Relaxed structures from a DFT study of Ti on Al's site in a stack of amorphous Al2O3 between Ru(0001) electrodes

They can include metastable forms and reference structures, such as a clean host or a free molecule. Learned potentials proposed many of the starting structures, and made any amorphous part.

A periodic cell (Al55O84Ru75Ti), relaxed in r2SCAN:
215
Lattice="9.7515 0 0 0.3751 9.7442 0 0.039 -0.5959 27.3026" pbc="T T T"
Ru 3.331 0.411 0.029
Ru 8.565 1.705 0.013
Ru 1.427 2.362 0.042
Ru 4.004 2.961 0.022
Ru 9.345 4.269 0.01
Ru 2.136 4.999 0.046
Ru 0.326 6.845 0.032
Ru 2.942 7.557 0.005
Ru 5.516 8.21 0.043
Ru 5.946 1.035 0.06
Ru 8.172 3.209 2.047
Ru 6.31 5.167 2.031
Ru 4.8 -0.043 2.075
Ru 7.442 0.609 2.075
Ru 0.297 1.249 2.062
Ru 2.931 1.923 2.118
Ru 5.544 2.584 2.081
Ru 1.024 3.851 2.13
Ru 3.674 4.5 2.095
Ru 8.934 5.811 2.082
Ru 1.801 6.473 2.079
Ru 4.415 7.092 2.076
Ru 7.062 7.761 2.052
Ru 9.687 8.403 2.065
Ru 2.545 9.068 2.053
Ru 3.296 0.397 4.219
Ru 5.931 1.061 4.217
Ru 8.56 1.706 4.214
Ru 1.432 2.34 4.247
Ru 4.057 2.999 4.225
Ru 6.68 3.652 4.209
Ru 9.293 4.297 4.227
Ru 2.178 4.943 4.227
Ru 4.813 5.599 4.208
Ru 7.426 6.249 4.223
Ru 0.285 6.902 4.219
Ru 2.932 7.564 4.204
Ru 5.554 8.193 4.207
Ru 8.191 8.848 4.213
Ru 1.055 9.494 4.226
Ru 4.796 -0.036 6.326
Ru 7.416 0.633 6.342
Ru 5.571 2.561 6.348
Ru 6.298 5.157 6.325
Ru 1.788 6.473 6.323
Ru 0.289 1.262 6.383
Ru 2.925 1.907 6.398
Ru 8.182 3.222 6.384
Ru 1.034 3.86 6.391
Ru 3.672 4.518 6.363
Ru 8.937 5.808 6.364
Ru 4.427 7.098 6.365
Ru 7.043 7.753 6.379
Ru 9.677 8.399 6.369
Ru 2.541 9.067 6.382
Ru 3.3 0.376 8.442
Ru 5.873 1.016 8.406
Ru 8.558 1.64 8.433
Ru 4.055 3.027 8.398
Ru 6.65 3.646 8.416
Ru 2.197 4.973 8.425
Ru 4.794 5.63 8.411
Ru 7.432 6.24 8.449
Ru 2.883 7.501 8.405
Ru 5.516 8.196 8.443
Ru 8.22 8.82 8.41
Ru 1.079 9.477 8.417
Ru 1.441 2.334 8.459
Ru 9.324 4.33 8.47
Ru 10.025 6.905 8.462
O 4.754 -0.041 9.933
O 6.276 3.349 10.317
O 8.622 1.135 10.48
Al 2.716 3.999 10.665
Ti 7.923 7.223 10.702
O 1.575 2.505 11.052
Al 9.545 2.484 11.079
O 8.948 4.187 11.128
O 7.275 8.842 11.275
Al 7.128 4.41 11.358
O 6.604 6.102 11.648
Al 5.221 -0.036 11.656
O 4.023 3.639 11.893
Al 7.888 0.529 11.993
O 1.905 5.027 11.96
Al 9.95 5.168 12.241
O 9.173 6.744 12.199
O 3.905 1.037 12.435
O 6.308 1.205 12.385
Al 2.328 1.786 12.472
O 9.128 1.931 12.764
Al 5.35 2.683 12.762
O 4.964 8.448 12.773
O 6.918 3.648 12.934
Al 5.711 6.839 13.016
O 1.613 0.342 13.206
Al 3.137 4.56 13.25
O 8.988 9.229 13.285
O 4.297 5.943 13.477
Al 3.676 9.442 13.679
O 2.371 2.921 13.789
O 9.5 4.466 13.825
Al 8.772 7.563 13.761
Al 9.735 0.652 14.021
Al 8.182 3.208 14.179
O 7.065 7.189 14.222
O 4.852 3.201 14.421
O 2.359 5.235 14.755
O 10.015 6.991 14.917
O 3.291 8.169 14.94
O 8.539 1.628 15.097
O 3.698 0.732 15.179
Al 3.34 2.5 15.248
Al 0.653 5.213 15.165
Al 3.642 6.399 15.197
O 0.552 -0.148 15.556
O 7.359 4.018 15.609
O 5.28 5.948 15.831
Al 5.566 4.141 15.895
Al 6.655 7.302 16.008
Al 1.217 7.914 16.125
O 1.88 2.318 16.414
O 7.957 8.649 16.415
Al 3.861 9.202 16.37
Al 7.744 0.699 16.467
O 3.968 3.555 16.625
O 9.798 4.752 16.661
O 6.237 1.422 16.841
O 2.576 6.804 16.753
Al 0.891 0.984 16.866
O 5.314 8.352 16.875
Al 8.142 4.589 17.163
O 7.533 6.35 17.344
O 2.137 -0.19 17.583
O 9.086 1.187 17.748
O 0.464 8.015 17.736
Al 2.682 3.091 17.812
O 6.186 3.992 17.811
Al 8.523 7.672 18.126
Al 5.639 2.279 18.172
Al 2.982 6.258 18.352
Al 5.647 7.883 18.546
O 3.908 1.965 18.649
O 4.726 6.359 18.605
O 8.632 3.942 18.844
O 2.549 4.64 18.814
O 1.249 2.557 18.998
O 7.226 8.575 19.021
Al 1.542 8.758 18.992
Al 9.225 2.258 19.215
Al 5.63 4.991 19.165
O 6.619 1.668 19.614
O 2.55 7.427 19.578
O 4.906 8.915 19.734
O 9.042 6.796 19.775
Al 1.66 3.876 20.14
Al 8.513 5.136 20.241
O 6.747 5.86 20.181
O 10.042 9.161 20.15
Al 6.128 0.008 20.272
Al 3.418 1.466 20.265
O 5.025 3.831 20.27
O 2.238 0.155 20.46
Al 3.581 8.235 20.816
Al 6.258 2.874 20.937
O 9.417 1.823 21.035
Al 8.895 8.068 21.07
O 2.693 2.874 21.152
O 7.772 3.807 21.204
O 0.525 4.754 21.16
O 4.812 1.008 21.297
O 7.26 -0.429 21.575
Al 0.714 0.366 21.554
O 4.875 7.302 21.807
Al 6.297 6.222 21.858
O 7.959 6.779 22.291
O 2.585 8.082 22.311
Al 8.42 2.604 22.367
O 6.489 2.363 22.608
O 9.883 8.798 22.581
Al 2.644 2.723 22.888
O 1.645 1.271 23.01
Al 0.592 4.795 22.952
Al 5.024 0.939 23.067
O 5.949 5.059 23.137
Al 7.939 -0.164 23.338
Al 4.12 7.747 23.407
O 4.206 2.436 23.585
O 9.107 3.759 23.57
O 2.139 4.239 23.583
Al 1.447 7.769 23.645
O 3.777 -0.222 23.731
O 8.662 1.39 23.703
O 0.399 6.344 23.728
Al 5.65 3.451 23.888
O 6.283 0.213 23.973
Al 8.459 6.701 24.011
O 2.959 6.762 24.357
O 5.622 7.431 24.369
Al 2.271 0.405 24.455
O 8.268 8.306 24.664
Al 5.922 5.795 24.891
Al 8.551 2.679 25.005
Al 2.877 5.126 25.037
O 1.506 8.945 24.963
O 4.62 4.601 25.108
O 6.805 3.046 25.15
O 7.644 5.704 25.153
Al 6.542 8.734 25.209
O 2.8 1.357 25.821
Ru 1.102 8.867 27.221
Ru 6.713 3.029 27.27
Ru 4.807 4.96 27.297
Ru 7.521 5.677 27.289
Ru 8.25 8.285 27.291

A periodic cell (Al55O84Ru75Ti), relaxed in r2SCAN:
215
Lattice="9.7515 0 0 0.3751 9.7442 0 0.039 -0.5959 27.3026" pbc="T T T"
Ru 3.347 0.393 0.028
Ru 8.581 1.687 0.019
Ru 1.447 2.343 0.04
Ru 4.02 2.943 0.027
Ru 9.359 4.256 0.014
Ru 2.146 4.983 0.046
Ru 4.78 5.545 0.002
Ru 0.34 6.83 0.034
Ru 2.958 7.54 0.013
Ru 5.536 8.182 0.042
Ru 5.96 1.022 0.062
Ru 6.322 5.152 2.036
Ru 7.453 0.594 2.08
Ru 0.312 1.235 2.065
Ru 2.943 1.907 2.119
Ru 5.558 2.567 2.085
Ru 8.186 3.194 2.052
Ru 1.038 3.834 2.132
Ru 3.684 4.482 2.1
Ru 8.948 5.795 2.083
Ru 1.814 6.457 2.083
Ru 4.43 7.077 2.08
Ru 7.077 7.748 2.056
Ru 9.699 8.389 2.061
Ru 2.561 9.053 2.056
Ru 5.189 9.689 2.078
Ru 3.307 0.384 4.219
Ru 5.943 1.045 4.22
Ru 8.574 1.691 4.216
Ru 1.443 2.325 4.249
Ru 4.07 2.984 4.227
Ru 6.692 3.636 4.212
Ru 9.304 4.284 4.229
Ru 2.191 4.928 4.227
Ru 4.826 5.584 4.209
Ru 7.437 6.235 4.22
Ru 0.297 6.886 4.217
Ru 2.943 7.55 4.203
Ru 5.565 8.18 4.208
Ru 8.203 8.834 4.213
Ru 1.067 9.481 4.227
Ru 4.805 -0.048 6.325
Ru 7.431 0.619 6.342
Ru 5.583 2.545 6.348
Ru 6.311 5.145 6.328
Ru 1.804 6.458 6.323
Ru 0.3 1.249 6.387
Ru 2.933 1.897 6.403
Ru 8.195 3.205 6.387
Ru 1.043 3.847 6.391
Ru 3.684 4.504 6.36
Ru 8.946 5.796 6.362
Ru 4.437 7.086 6.366
Ru 7.052 7.741 6.376
Ru 9.69 8.387 6.366
Ru 2.554 9.054 6.379
Ru 3.305 0.369 8.445
Ru 5.882 0.996 8.408
Ru 8.56 1.623 8.444
Ru 4.07 3.013 8.402
Ru 6.653 3.641 8.409
Ru 2.211 4.961 8.411
Ru 4.809 5.62 8.408
Ru 7.446 6.229 8.431
Ru 0.296 6.893 8.438
Ru 2.9 7.491 8.404
Ru 5.525 8.194 8.445
Ru 8.23 8.802 8.396
Ru 1.083 9.465 8.416
Ru 1.451 2.321 8.461
Ru 9.32 4.321 8.472
O 4.735 -0.03 9.94
O 6.194 3.43 10.308
O 8.583 1.187 10.514
Al 2.693 4.03 10.65
Ti 7.884 7.337 10.743
O 1.547 2.548 11.054
Al 9.518 2.541 11.08
O 8.925 4.231 11.066
Al 7.11 4.509 11.284
O 7.195 8.929 11.35
O 6.567 6.188 11.641
Al 5.158 0.023 11.682
O 9.288 6.883 11.767
O 3.972 3.688 11.916
O 1.874 5.081 11.914
Al 7.811 0.598 12.009
Al 9.913 5.314 12.126
O 3.818 1.043 12.419
O 6.236 1.301 12.4
Al 2.297 1.865 12.488
O 9.093 2.063 12.781
Al 5.349 2.811 12.753
O 4.899 8.491 12.813
O 6.888 3.77 12.879
Al 5.667 6.886 13.013
O 1.553 0.443 13.248
Al 3.046 4.649 13.231
O 8.916 9.358 13.336
O 4.256 5.985 13.509
Al 3.227 -0.249 13.681
O 9.428 4.661 13.732
O 2.349 3.004 13.812
Al 9.694 0.794 14.027
Al 8.168 3.352 14.105
O 6.956 7.201 14.267
O 4.856 3.222 14.441
Al 8.503 8.104 14.468
O 2.237 5.364 14.703
O 9.92 7.152 15.014
O 3.174 8.236 14.997
O 8.518 1.797 15.104
Al 0.529 5.378 15.116
O 3.681 0.779 15.176
Al 3.554 6.442 15.207
Al 3.328 2.55 15.25
O 7.323 4.141 15.533
O 0.449 -0.061 15.571
Al 5.541 4.171 15.883
O 5.177 5.982 15.881
Al 6.48 7.292 16.014
O 7.827 8.845 15.97
Al 1.261 8.018 16.158
Al 7.672 0.857 16.412
O 1.861 2.337 16.416
Al 3.831 9.288 16.387
O 3.936 3.611 16.645
O 9.731 4.814 16.613
O 2.537 6.808 16.791
Al 0.812 1.058 16.882
O 6.189 1.536 16.921
O 5.265 8.402 16.902
Al 8.088 4.615 17.126
O 7.511 6.466 17.327
O 2.049 -0.198 17.55
O 9 1.217 17.74
O 6.245 4.094 17.723
O 0.374 8.057 17.743
Al 2.655 3.088 17.816
Al 5.617 2.405 18.283
Al 8.567 7.528 18.338
Al 2.982 6.233 18.361
O 3.858 1.899 18.598
O 4.732 6.373 18.642
Al 5.629 7.913 18.554
O 8.6 3.976 18.844
O 2.528 4.622 18.847
O 1.171 2.536 18.988
O 7.245 8.57 18.956
Al 1.509 8.763 18.993
Al 5.699 5.02 19.124
Al 9.096 2.244 19.244
O 6.78 1.632 19.608
O 2.542 7.439 19.551
O 4.937 8.941 19.767
O 9.05 6.739 19.88
O 5.149 3.618 19.957
Al 1.614 3.823 20.142
Al 6.202 0.001 20.248
Al 3.434 1.445 20.24
O 6.741 5.82 20.248
O 10.041 9.104 20.199
Al 8.502 5.067 20.311
O 2.244 0.15 20.455
Al 3.565 8.225 20.805
Al 6.259 2.765 20.958
O 9.414 1.785 21.062
O 2.731 2.873 21.126
O 4.899 1.102 21.243
O 7.759 3.73 21.214
O 0.501 4.702 21.188
Al 8.922 8.029 21.184
Al 0.725 0.343 21.581
O 7.628 9.265 21.593
O 4.837 7.267 21.759
Al 6.292 6.245 21.922
O 7.977 6.75 22.333
O 2.557 8.078 22.291
Al 8.427 2.566 22.405
O 6.504 2.332 22.649
O 9.879 8.782 22.631
Al 2.658 2.712 22.872
O 1.658 1.262 22.999
Al 0.591 4.766 22.985
Al 5.071 0.944 23.055
O 5.92 5.022 23.115
Al 7.947 -0.186 23.404
Al 4.121 7.733 23.367
O 4.218 2.424 23.564
O 9.102 3.736 23.591
O 2.149 4.22 23.577
O 3.794 -0.228 23.652
O 8.679 1.364 23.74
O 0.405 6.322 23.748
Al 1.467 7.74 23.668
Al 5.652 3.449 23.923
O 6.286 0.188 23.999
Al 8.465 6.668 24.063
O 5.667 7.408 24.235
O 2.981 6.735 24.319
Al 2.305 0.395 24.442
O 8.265 8.275 24.707
Al 5.888 5.82 24.939
Al 8.555 2.659 25.044
Al 2.881 5.112 25.045
O 1.549 8.931 24.958
O 4.622 4.579 25.106
O 7.614 5.653 25.148
O 6.804 3.006 25.168
Al 6.506 8.685 25.218
O 2.832 1.339 25.808
Ru 1.12 8.853 27.228
Ru 6.724 3.012 27.282
Ru 7.531 5.658 27.293
Ru 8.265 8.268 27.289

A periodic cell (Al55O84Ru75Ti), relaxed in r2SCAN:
215
Lattice="9.7515 0 0 0.3751 9.7442 0 0.039 -0.5959 27.3026" pbc="T T T"
Ru 3.393 0.407 0.021
Ru 8.625 1.703 0.012
Ru 1.492 2.356 0.039
Ru 4.067 2.956 0.024
Ru 9.404 4.265 0.005
Ru 2.193 4.992 0.048
Ru 4.825 5.555 -0.002
Ru 0.387 6.843 0.028
Ru 3.003 7.552 0
Ru 5.582 8.201 0.043
Ru 6.011 1.034 0.058
Ru 8.238 3.206 2.046
Ru 6.374 5.167 2.033
Ru 7.127 7.759 2.049
Ru 2.61 9.064 2.047
Ru 4.865 -0.044 2.075
Ru 7.505 0.605 2.076
Ru 0.364 1.245 2.061
Ru 2.994 1.919 2.114
Ru 5.609 2.581 2.079
Ru 1.09 3.847 2.129
Ru 3.736 4.493 2.099
Ru 8.998 5.807 2.075
Ru 1.865 6.468 2.078
Ru 4.48 7.089 2.076
Ru 9.75 8.4 2.058
Ru 3.363 0.398 4.215
Ru 6 1.056 4.21
Ru 8.628 1.701 4.206
Ru 1.507 2.341 4.249
Ru 4.124 2.997 4.227
Ru 6.754 3.643 4.202
Ru 9.363 4.294 4.222
Ru 2.249 4.936 4.233
Ru 4.876 5.598 4.199
Ru 7.5 6.25 4.222
Ru 0.352 6.898 4.214
Ru 3 7.562 4.199
Ru 5.622 8.191 4.202
Ru 8.259 8.843 4.208
Ru 1.123 9.49 4.223
Ru 4.863 -0.031 6.318
Ru 7.487 0.626 6.347
Ru 5.644 2.557 6.335
Ru 6.377 5.158 6.307
Ru 1.863 6.472 6.325
Ru 0.367 1.261 6.374
Ru 2.998 1.919 6.413
Ru 8.273 3.223 6.377
Ru 1.104 3.863 6.399
Ru 3.742 4.509 6.372
Ru 9.016 5.802 6.359
Ru 4.501 7.105 6.354
Ru 7.114 7.757 6.378
Ru 9.75 8.395 6.368
Ru 2.614 9.068 6.373
Ru 3.358 0.377 8.44
Ru 5.948 1.01 8.398
Ru 8.619 1.627 8.414
Ru 6.746 3.676 8.368
Ru 2.28 4.98 8.416
Ru 4.869 5.648 8.387
Ru 0.362 6.912 8.439
Ru 2.959 7.514 8.4
Ru 5.579 8.205 8.441
Ru 8.29 8.824 8.404
Ru 1.155 9.474 8.409
Ru 1.52 2.329 8.454
Ru 4.201 3.048 8.462
Ru 9.371 4.32 8.521
Ru 7.497 6.245 8.456
O 4.754 -0.024 9.952
O 5.808 3.296 10.081
O 8.591 1.089 10.468
Al 2.66 4.008 10.637
Ti 7.653 7.036 10.701
O 9.13 4.132 10.841
Al 9.528 2.45 11.05
O 1.602 2.474 11.06
O 7.188 8.743 11.294
Al 5.899 4.372 11.44
O 6.201 6.098 11.647
Al 5.177 -0.081 11.663
Al 7.851 0.426 11.938
O 4.161 3.838 11.944
O 1.852 5.026 11.944
Al 9.839 5.107 12.095
O 8.981 6.652 12.137
O 3.9 1.14 12.489
O 6.296 1.066 12.475
Al 2.256 1.783 12.512
O 9.087 1.934 12.748
O 6.713 3.561 12.795
O 4.81 8.496 12.814
Al 5.252 2.425 12.973
Al 5.568 6.915 13.095
O 1.56 0.355 13.236
O 8.993 9.175 13.224
Al 3.027 4.651 13.254
O 4.185 5.99 13.562
O 9.403 4.445 13.715
Al 8.688 7.523 13.691
Al 3.189 -0.301 13.754
O 2.415 2.97 13.77
Al 9.622 0.651 14.03
Al 8.06 3.203 14.049
O 6.972 7.232 14.21
O 4.864 3.077 14.555
O 2.237 5.265 14.757
O 9.911 6.987 14.884
O 8.365 1.607 15.037
O 3.137 8.176 15.013
Al 0.519 5.197 15.087
O 3.617 0.733 15.21
Al 3.282 2.522 15.306
Al 3.539 6.385 15.285
O 7.304 4.065 15.488
O 0.459 -0.127 15.561
O 5.218 5.968 15.848
Al 5.529 4.144 15.913
Al 6.591 7.32 16.018
Al 1.161 7.907 16.08
O 1.815 2.307 16.413
O 7.845 8.677 16.428
Al 3.771 9.23 16.427
Al 7.617 0.733 16.475
O 9.723 4.701 16.595
O 3.861 3.649 16.652
O 2.503 6.773 16.803
Al 0.8 0.993 16.888
O 6.144 1.478 16.943
O 5.22 8.362 16.889
Al 8.073 4.567 17.105
O 7.487 6.346 17.324
O 2.04 -0.185 17.609
O 8.985 1.201 17.722
O 6.212 4.044 17.693
O 0.387 7.994 17.696
Al 2.601 3.086 17.829
Al 8.456 7.661 18.117
Al 5.591 2.375 18.297
Al 2.94 6.218 18.389
O 3.823 1.909 18.605
O 4.692 6.361 18.637
Al 5.555 7.924 18.559
O 8.565 3.956 18.83
O 2.485 4.614 18.861
O 1.144 2.531 18.99
O 7.159 8.54 19.025
Al 1.457 8.703 18.959
Al 5.696 5.02 19.08
Al 9.076 2.235 19.227
O 6.771 1.631 19.614
O 2.513 7.432 19.575
O 9.003 6.797 19.774
O 4.857 8.975 19.753
O 5.149 3.622 19.934
O 10.017 9.168 20.143
Al 3.418 1.428 20.247
Al 1.583 3.813 20.153
Al 8.49 5.125 20.25
O 6.714 5.822 20.221
Al 6.155 0.004 20.262
O 2.234 0.155 20.542
Al 3.533 8.24 20.826
Al 6.277 2.803 20.939
O 9.399 1.824 21.056
O 2.719 2.875 21.125
Al 8.897 8.055 21.09
O 4.888 1.103 21.249
O 7.761 3.785 21.208
O 0.493 4.744 21.171
O 7.249 -0.452 21.586
Al 0.694 0.384 21.562
O 4.861 7.31 21.772
Al 6.293 6.253 21.887
O 7.975 6.768 22.294
O 2.569 8.013 22.319
Al 8.424 2.612 22.393
O 6.5 2.368 22.633
O 9.887 8.803 22.582
Al 2.654 2.733 22.87
O 1.637 1.3 23.02
Al 0.596 4.8 22.963
Al 5.053 0.956 23.05
O 5.923 5.055 23.118
Al 7.943 -0.163 23.354
Al 4.12 7.741 23.386
O 3.777 -0.213 23.648
O 4.216 2.444 23.566
O 9.119 3.761 23.587
O 2.159 4.257 23.561
O 8.669 1.389 23.716
O 0.406 6.344 23.746
Al 1.454 7.765 23.671
Al 5.658 3.462 23.91
O 6.284 0.215 23.984
Al 8.463 6.695 24.021
O 5.657 7.435 24.283
Al 2.297 0.42 24.44
O 2.987 6.77 24.395
O 8.277 8.302 24.667
Al 5.91 5.825 24.91
Al 8.568 2.674 25.024
Al 2.892 5.12 25.04
O 1.533 8.962 24.959
O 4.637 4.595 25.11
O 7.635 5.689 25.139
O 6.82 3.037 25.157
Al 6.54 8.717 25.206
O 2.865 1.34 25.812
Ru 1.161 8.867 27.223
Ru 6.769 3.026 27.273
Ru 7.575 5.673 27.284
Ru 8.306 8.279 27.283
